When Fe on Si's site in diamond cubic Si (Fd-3m) (charge +1, spin 3/2, about Cs symmetry, nucleus: Si with 3 Si at 2.33 to 2.37 Å and 1 Fe at 2.36 Å, 2.36 Å from the atom with the most spin) is calculated with DD-PBE0 on HSE06 geometries (remark: not fully relaxed; may be spin-contaminated; not a gapped ground state in this method; sensitive to the k-mesh), the spin density integrated over the atom's Voronoi cell is 0.038 electrons.